First-principles data

DFT (LDA) run on AgAl in R3̄m (remark: doubtful) finished: average electron speed at the Fermi level = 8.609 10⁵ m/s
PBE+D3(BJ) run on orthorhombic silicon disulfide, +3.6% strain along [100], no Poisson relaxation finished: mean NN distance = 2.142 angstrom, shortest S–X distance (X in the first shell) = 2.142 angstrom, longest S–X distance (X = first-shell neighbor) = 2.142 angstrom